Simulation summary

- tetragonal (P42/nmc) Hf0.5Zr0.5O2:Gd with Gd at a cation-site fraction of 18.8% and compensating V_O at an O-site fraction of 4.69%, 0 GPa, Hf13Zr13Gd6O61 quasirandom supercell, single configuration: r2SCAN+rVV10 (remark: the tetragonal cell is distorted, and is tetragonal only on average; nearer to cubic than to tetragonal) mean Bader charge of Gd 2.22 e, mean Bader charge of Hf 2.73 e, mean Bader charge of Zr 2.69 e, mean Bader charge of O -1.37 e
- HfO2 (polar orthorhombic, Pca2_1) co-doped with Gd on 3.12% and Sc on 3.12% of cation sites, with charge-compensating vacancies on 1.56% of the O sublattice, 0 GPa, Hf30GdScO63 quasirandom supercell, single configuration: r2SCAN+rVV10 mean Bader charge of Gd 2.21 e, mean Bader charge of Hf 2.73 e, mean Bader charge of Sc 2.10 e, mean Bader charge of O -1.37 e